8-formula-unit BaTiO3 perovskite supercell with 3 Nd substituted for Ba and 3 Al for Ti, one quasi-random cell, stress-free, space group P1, pseudocubic axes a ≤ b ≤ c, single domain at 0 K and fixed strain; DFT (PBEsol) (remark: the same calculation in r2SCAN+rVV10 missed its lab check; a very soft mode makes the permittivity uncertain along one axis; functionals disagree over twofold along one direction; the cell is polar, so this may be a frozen ferroelectric's response); min. principal dielectric constant (static): 61.1; principal static dielectric constant ε2 (ε1 ≤ ε2 ≤ ε3): 111; maximum principal static relative permittivity: 440